According to HSE06 ΔSCF on r2SCAN+rVV10 geometries, a surface O atom (bonded to H and Al, and to Mo of the adsorbate; donating an H bond to O; 0.1 Å above the adsorbate-free surface's top heavy atom) beside intact adsorbed MoO2Cl2 on AlN(0001), with OH on three in four of the top Al atoms and H2O on the rest (coverage 1.00 per nm²) (remark: its lab check passed, but had no case like this; the slab has an unscreened polarization field; the surface is metastable, as it has a lower form; the slab's own field lowers the top's lines by roughly 0.55 eV against the substrate's) has an O 1s core ionization energy (relative to the vacuum level of the surface with no adsorbate, calibrated using one experimental peak) of 536.43 eV.

At the DFT (PBEsol) level, interstitial Si in LaSi2 (I41/amd) (remark: the same calculation in r2SCAN missed its lab check on diffusion in compounds; a lower path may exist) shows an Em (⊥ c) from the lowest metastable minimum on the path of -0.32 eV and a migration barrier along the c axis relative to the lowest metastable state on the path of 0.17 eV.

At the r2SCAN molecular dynamics level, one impact of a neutral 25 eV Xe atom on amorphous SiO2 covered with Si-CH3 at 4.1 per 100 Å² (θ = 0°, aim point 0.1 Å from the topmost Si atom, impact parameters 1.28 Å to H at 1.7 Å above the top and 1.40 Å to C at 0.8 Å above the top, T = 0 K) (remark: the total energy wasn't well conserved; one trajectory, not a mean; a learned potential made the glass) shows a maximum recoil energy Er,max of O slab atoms of 2.64 eV, a maximum recoil energy Er,max of Si slab atoms of 3.30 eV, a maximum recoil energy Er,max of C slab atoms of 2.11 eV and a maximum recoil energy Er,max of H slab atoms of 0.33 eV.

According to DD-r2SCAN + one-dimensional multiphonon theory with HSE06 coupling, the complex formed by a substitutional Sb dopant and a substitutional As dopant (Sb_Si–As_Si) in diamond cubic Si (spin-polarized, total moment 0 μB at charge state +2 and 1 μB at charge state +1) (remark: the pair isn't bound at some charges; other routes probably dominate; such values missed their lab check badly, and real capture can be far faster) has a direct multiphonon hole capture cross-section at 300 K, charge state +1 of 1.2e-24 cm².

At the r2SCAN with HSE06 band edges level, Be on Zr's site in HfZrO4 (P21) (an ordered alloy, with the pure elements as reservoirs) (remark: not checked against measurements) shows a defect formation energy E^f for a mid-gap Fermi level of 5.53 eV and a lowest-formation-energy charge state at midgap of -2 e.

According to r2SCAN meta-GGA, the recoil ejection of HfBr2 from the surface of reconstructed clean m-HfO2(001) surface, subsequently with O exchanged for 2 Br (2.8 per nm²) (HfBr2 with its shared ligands kicked outward normal to the surface, its Hf bonded to 3 surface O atoms and its Br atoms making 2 bonds to surface Hf, Hf 2.47 Å under the uppermost atom, 1.06 nm², 0 K) (remark: not checked against measurements) has a frozen-geometry removal energy E_rem of neutral HfBr2 of 14.81 eV.

At the PBEsol on r2SCAN+rVV10 geometries level, a shorted capacitor of polar (Pca21) Hf0.5Zr0.5O2 (001) between W(110) electrodes (8 cation planes thick, ordered alloy, bcc W strained to fit the film, abrupt single-domain model, polarization counted from cubic fluorite, with Mo in place of the metal of the electrode's first plane at its top interface, polarized away from the top interface) (remark: the same calculation in HSE06 missed its lab check) shows an EC − EF at the interface that the polarisation points away from of 1.37 eV, a Φn (P pointing toward the interface) of 1.75 eV, a p-type Schottky barrier with polarisation pointing away from the interface of 2.68 eV and a hole barrier Φh at the interface with positive bound polarization charge of 2.30 eV.

At the HSE06 hybrid DFT level, the complex formed by a Sn vacancy defect and a Sb substitutional on Sn (v_Sn–Sb_Sn) in tetragonal rutile SnO2 (charge -2, spin 1/2, about C1 symmetry, nucleus: O with 2 Sn at 2.06 to 2.09 Å, with the most spin) (remark: not fully relaxed) shows a ¹⁷O A-tensor eigenvalue of smallest magnitude of 81.0 MHz, an intermediate-magnitude principal value of the ¹⁷O hyperfine tensor of 85.0 MHz, a ¹⁷O HFC principal value Aii (greatest in magnitude) of -317 MHz and a core-polarization contribution to the ¹⁷O isotropic hyperfine coupling constant of 114 MHz.

According to optB88-vdW//rev-vdW-DF2, the migration of the cyclo[CCHCHCHCH] ligand from Rh(cyclo[CCHCHCHCH])(cod)* onto the Rh(100) surface, leaving Rh(cod)* (cod: 1,5-cyclooctadiene) (remark: this method puts whole depositions too far uphill; an adsorbate's ring lies on the surface, and has nearly left its metal) has a ΔEr (each adsorbed species calculated separately) of 0.45 eV.

At the r2SCAN ΔSCF level, the complex formed by a Mg vacancy defect and a Ga substitutional on Mg (v_Mg–Ga_Mg) in periclase (MgO) (charge -1, atom: O with 5 Mg at 1.98 to 2.05 Å, 2.2 Å from the defect) (remark: such values missed their lab check) shows an O 1s core-electron binding energy shift (ΔCEBE) relative to the pristine lattice of -1.14 eV, an initial-state component of the oxygen 1s XPS chemical shift, referenced to the defect-free host of -1.22 eV and a screening contribution to the O 1s binding-energy shift with respect to the pristine crystal of 0.08 eV.

At the RPBE at r2SCAN's lattice level, the complex formed by a Sb vacancy defect and a Be substitutional on Ga (v_Sb–Be_Ga) in zinc-blende GaSb (charge 0, Cs symmetry, local vibrational mode: the 2nd highest of 3, mainly a stretch of Sb-Be) shows a vibrational wavenumber in the harmonic approximation using a cell with 64 sites and a single k point of 532 cm^-1.

According to transition-state theory on HSE06-D3(BJ)//r2SCAN+rVV10 with a ωB97M-V cluster correction, the reaction O-H* + WF6 → O-WF5* + HF (first ligand exchange) on Si0.5Ge0.5(100) bearing OH at every dimer Si and H at every dimer Ge, on alternate sides of the dimer row (surface cell area 1.22 nm²) (remark: r2SCAN+rVV10 missed its lab check on barriers; one random arrangement of the alloy) has a log10 of the surface reaction rate constant in s⁻¹, starting from the adsorbed state, at 300 °C of 7.3 and a log10 of the surface reaction rate constant in s⁻¹, starting from the adsorbed state, at 400 °C of 8.2.